Calculations on monoclinic Li$_{2}$CuAsO$_{7}$C (P2$_{1}$/m) with r2SCAN yield an avg. Bader charge (Li) of 0.92 e, an avg. Bader charge (Cu) of 1.36 e, an avg. Bader charge (C) of 2.39 e, an avg. Bader charge (As) of 2.82 e and an avg. Bader charge (O) of -1.20 e.

With r2SCAN, we obtain for monoclinic CeKP$_{2}$S$_{6}$ (P2$_{1}$/c) an avg. Bader charge (K) of 0.85 e, an avg. Bader charge (Ce) of 1.95 e, an avg. Bader charge (P) of 1.40 e and an avg. Bader charge (S) of -0.93 e.

Calculations on orthorhombic PdMnSi (Pnma) with r2SCAN yield an avg. Bader charge (Mn) of 0.79 e, an avg. Bader charge (Pd) of -0.91 e and an avg. Bader charge (Si) of 0.13 e.

With r2SCAN+rVV10, we obtain for orthorhombic C$_{19}$H$_{12}$N$_{2}$O$_{2}$ (C222$_{1}$) an avg. Bader charge (C) of 0.21 e, an avg. Bader charge (H) of 0.08 e, an avg. Bader charge (O) of -1.20 e and an avg. Bader charge (N) of -1.27 e.

With r2SCAN+U, we obtain for double perovskite UMnSr$_{2}$O$_{6}$ an avg. Bader charge (Sr) of 1.63 e, an avg. Bader charge (Mn) of 1.58 e, an avg. Bader charge (U) of 2.91 e and an avg. Bader charge (O) of -1.29 e.

With r2SCAN+rVV10, we obtain for monoclinic Bi$_{3}$AgSr$_{3}$ (C2/m) an avg. Bader charge (Sr) of 1.37 e, an avg. Bader charge (Ag) of -0.41 e and an avg. Bader charge (Bi) of -1.23 e.

With r2SCAN+rVV10, we obtain for monoclinic OsGd$_{4}$Cl$_{4}$ (C2/c) an avg. Bader charge (Gd) of 1.51 e, an avg. Bader charge (Os) of -2.78 e and an avg. Bader charge (Cl) of -0.82 e.

Calculations on elpasolite YNaCs$_{2}$Br$_{6}$ with r2SCAN+rVV10 yield an avg. Bader charge (Cs) of 0.87 e, an avg. Bader charge (Na) of 0.87 e, an avg. Bader charge (Y) of 2.09 e and an avg. Bader charge (Br) of -0.78 e.

Calculations on C22H28N2O6 (P-1) with r2SCAN+rVV10 yield an avg. Bader charge (C) of 0.24 e, an avg. Bader charge (H) of 0.16 e, an avg. Bader charge (O) of -1.24 e and an avg. Bader charge (N) of -1.20 e.

Calculations on monoclinic FeGd$_{4}$O$_{4}$Se$_{4}$ (C2/m) with r2SCAN yield an avg. Bader charge (Gd) of 2.05 e, an avg. Bader charge (Fe) of 1.40 e, an avg. Bader charge (O) of -1.34 e and an avg. Bader charge (Se) of -1.06 e.

Calculations on monoclinic TlRbSiSeS$_{2}$ (C2/m) with r2SCAN+rVV10 yield an avg. Bader charge (Rb) of 0.83 e, an avg. Bader charge (Tl) of 0.58 e, an avg. Bader charge (Si) of 2.57 e, an avg. Bader charge (Se) of -1.19 e and an avg. Bader charge (S) of -1.39 e.

With r2SCAN, we obtain for orthorhombic CuBaO$_{2}$Cl (Cmcm) an avg. Bader charge (Ba) of 1.64 e, an avg. Bader charge (Cu) of 1.27 e, an avg. Bader charge (O) of -1.04 e and an avg. Bader charge (Cl) of -0.82 e.

With r2SCAN+rVV10, we obtain for monoclinic PtGeS$_{4}$ (C2/m) an avg. Bader charge (Pt) of 0.55 e, an avg. Bader charge (Ge) of 1.40 e and an avg. Bader charge (S) of -0.49 e.

With r2SCAN, we obtain for tetragonal ZnRhRuTi (P4mm) an avg. Bader charge (Ti) of 1.49 e, an avg. Bader charge (Ru) of -0.91 e, an avg. Bader charge (Rh) of -0.90 e and an avg. Bader charge (Zn) of 0.31 e.

Calculations on orthorhombic Sc$_{3}$GeSe$_{2}$ (Immm) with r2SCAN yield an avg. Bader charge (Sc) of 1.62 e, an avg. Bader charge (Ge) of -1.94 e and an avg. Bader charge (Se) of -1.46 e.

Calculations on Ca14Si19 (R-3c) with r2SCAN yield an avg. Bader charge (Ca) of 1.36 e and an avg. Bader charge (Si) of -1.00 e.

With r2SCAN, we obtain for Gd2PtAl4Ge2 (I4/mmm) an avg. Bader charge (Gd) of 1.33 e, an avg. Bader charge (Pt) of -4.87 e, an avg. Bader charge (Al) of 1.62 e and an avg. Bader charge (Ge) of -2.13 e.

With r2SCAN, we obtain for monoclinic OsInLi$_{4}$O$_{6}$ (C2) an avg. Bader charge (Li) of 0.91 e, an avg. Bader charge (In) of 1.91 e, an avg. Bader charge (Os) of 2.27 e and an avg. Bader charge (O) of -1.30 e.

With r2SCAN, we obtain for SrCa2Au3 (Cmmm) an avg. Bader charge (Sr) of 1.34 e, an avg. Bader charge (Ca) of 1.39 e and an avg. Bader charge (Au) of -1.38 e.

Calculations on triclinic C$_{6}$H$_{16}$CoN$_{10}$O$_{8}$ (P-1) with r2SCAN+rVV10 yield an avg. Bader charge (Co) of 1.46 e, an avg. Bader charge (C) of 1.25 e, an avg. Bader charge (O) of -1.26 e, an avg. Bader charge (N) of -0.64 e and an avg. Bader charge (H) of 0.47 e.

With r2SCAN+rVV10, we obtain for C11H18N2Sn (P-1) an avg. Bader charge (N) of -1.31 e, an avg. Bader charge (H) of 0.02 e, an avg. Bader charge (Sn) of 1.91 e and an avg. Bader charge (C) of 0.02 e.

Calculations on La2Pt4CuAl3 (P-4m2) with r2SCAN yield an avg. Bader charge (La) of 1.64 e, an avg. Bader charge (Pt) of -2.18 e, an avg. Bader charge (Cu) of 0.02 e and an avg. Bader charge (Al) of 1.81 e.

With r2SCAN, we obtain for orthorhombic CoFe$_{2}$V$_{2}$ (Cmcm) an avg. Bader charge (V) of 0.86 e, an avg. Bader charge (Fe) of -0.49 e and an avg. Bader charge (Co) of -0.76 e.

Calculations on triclinic YPSe$_{3}$S (P-1) with r2SCAN+rVV10 yield an avg. Bader charge (Y) of 1.98 e, an avg. Bader charge (P) of 0.85 e, an avg. Bader charge (Se) of -0.65 e and an avg. Bader charge (S) of -0.87 e.

Calculations on monoclinic NpRb$_{2}$F$_{7}$ (C2/c) with r2SCAN+U yield an avg. Bader charge (Rb) of 0.93 e, an avg. Bader charge (Np) of 3.12 e and an avg. Bader charge (F) of -0.71 e.

Calculations on tetragonal InAgSc$_{2}$ (P4/mmm) with r2SCAN yield an avg. Bader charge (Sc) of 1.47 e, an avg. Bader charge (Ag) of -1.55 e and an avg. Bader charge (In) of -1.38 e.

Calculations on orthorhombic TlK$_{4}$Cl$_{5}$ (Immm) with r2SCAN+rVV10 yield an avg. Bader charge (K) of 0.85 e, an avg. Bader charge (Tl) of 0.71 e and an avg. Bader charge (Cl) of -0.82 e.

Calculations on triclinic C$_{11}$H$_{11}$BrO$_{2}$S (P-1) with r2SCAN+rVV10 yield an avg. Bader charge (C) of -0.07 e, an avg. Bader charge (H) of 0.09 e, an avg. Bader charge (O) of -1.38 e, an avg. Bader charge (S) of 2.65 e and an avg. Bader charge (Br) of -0.10 e.

With r2SCAN, we obtain for tetragonal In$_{8}$PdY$_{2}$ (P4/mmm) an avg. Bader charge (Y) of 1.47 e, an avg. Bader charge (Pd) of -0.87 e and an avg. Bader charge (In) of -0.26 e.

Calculations on hexagonal FeTiP (P-62m) with r2SCAN yield an avg. Bader charge (Ti) of 1.43 e, an avg. Bader charge (Fe) of 0.04 e and an avg. Bader charge (P) of -1.47 e.

Calculations on tetragonal ZnCoCaP (P4/nmm) with r2SCAN yield an avg. Bader charge (Ca) of 1.37 e, an avg. Bader charge (Co) of 0.06 e, an avg. Bader charge (Zn) of -0.44 e and an avg. Bader charge (P) of -0.99 e.

With r2SCAN, we obtain for tetragonal AlZn$_{2}$Ti (P4/mmm) an avg. Bader charge (Ti) of 1.11 e, an avg. Bader charge (Zn) of -0.66 e and an avg. Bader charge (Al) of 0.21 e.